We ran hybrid DFT (HSE06) on W replacing Zn, plus added H, near the interface of an amorphous Al2O3 layer on amorphous InGaZn4O7 (d_int = 0.0 Å (in a-Al2O3, from interface #1)) (remark: one site in one model; the glass itself may hold the carrier; the passivant doesn't stay bonded at the defect; its depth differs with its charge; this method missed its lab check) and found that its (+5/+4) charge transition level above the a-InGaZn4O7 VBM is 1.82 eV and its (+4/+3) charge transition level above the a-InGaZn4O7 VBM is 2.05 eV.

When In_Hf defect near the interface between amorphous HfO2 and the amorphous InGaZn4O7 beneath it (layer: amorphous HfO2, distance from interface 2: 6.0 Å, bonded atoms: 6 O) is calculated with hybrid DFT (HSE06) (remark: one site in one model; a metastable level; involves a charge at which the stack's own anions bond to each other; this method missed its lab check), the (+1/0) charge transition level above the a-InGaZn4O7 VBM is 2.07 eV, the E_CBM(a-InGaZn4O7) − ε(+1/0) is 0.40 eV, the (+1/0) charge transition level above the a-HfO2 VBM is 1.92 eV and the E_CBM(a-HfO2) − ε(+1/0) is 3.64 eV.